Calculated properties

Task: estimate the r2SCAN+D3(BJ) result for Se_Br in a sheet of Sc2O2ClBr (1 of 4 replaced) (remark: doubtful: it includes the strain energy of another functional's geometry).
Answer: substitution energy 2.7 eV

Q: What does SevenNet-0 (machine-learned potential) give for N_O (site 11 of 14) in La2Si2O7 (space group P1, #1) (1 of 28 replaced)?
A: The substitution energy is 5.2 eV.

Q: What does r²SCAN give for Mg_Mo in beta-MoB2 (space group R-3m, #166) (1 of 8 replaced)?
A: The substitution energy is 1.5 eV.

Q: What does r2SCAN+rVV10 give for Rh substituting for Zr in ZrGeO4 (space group I41/a) (1 in 8)?
A: The substitution energy is 11.5 eV.

Q: What does PBEsol give for Ge_C (next to 3 Mo and 3 Zr) in Zr2TiMoC4 (space group R3m, #160) (1 of 16 replaced) (remark: doubtful: the cell, or its vacuum, may be too small for this result)?
A: The substitution energy is 1.8 eV.

Q: What does r²SCAN give for Se_Cl (site 2 of 2) in Ag4Cl3Br (space group I-42m, #121) (1 of 12 replaced)?
A: The substitution energy is 1.7 eV.

Q: What does r2SCAN+rVV10 give for Ni_Zn (site 2 of 3) in Y6Zn5Sn (space group C2/m, #12) (1 of 10 replaced)?
A: The substitution energy is 0.2 eV.

Q: What does PBEsol give for Se_S in Ba2Ca2SbBiS (space group I4mm, #107) (1 of 5 replaced)?
A: The substitution energy is 0.8 eV.

Q: What does LDA give for As_O in LaYO3 (space group P-6m2, #187) (1 of 18 replaced) (remark: doubtful: it includes the strain energy of another functional's geometry)?
A: The substitution energy is 8.0 eV.

Task: estimate the BLYP result for Cl_O (next to 1 Ca and 2 Sn) in K2CaSnO4 (space group P2/m, #10) (1 of 16 replaced) (remark: doubtful: it includes the strain energy of another functional's geometry).
Answer: substitution energy 2.0 eV

Q: What does PBEsol give for Sb substituting for Ge in Fe6BGe2 (space group P-62m) (1 in 6)?
A: The substitution energy is 1.4 eV.

Q: What does MS1 give for Si_In (site 1 of 2) in CuZn3InS5 (space group P1, #1) (1 of 4 replaced) (remark: doubtful: it includes the strain energy of another functional's geometry)?
A: The substitution energy is 1.9 eV.

Task: estimate the PBEsol result for Ga_Zn in BaZnSn (space group P63/mmc, #194) (1 of 8 replaced).
Answer: substitution energy -0.2 eV

Q: What does PBEsol give for Zn_Si in La2Ni2GeSi (space group P4mm, #99) (1 of 4 replaced)?
A: The substitution energy is 1.2 eV.

Task: estimate the HSE06 result for P_Te (4-fold site) in Nb3Sb2Te5 (space group I-43m, #217) (1 of 20 replaced).
Answer: substitution energy 1.6 eV

Q: What does r²SCAN give for Se_S (next to 6 Hf) in HfZrCS (space group P-6m2, #187) (1 of 8 replaced)?
A: The substitution energy is 0.8 eV.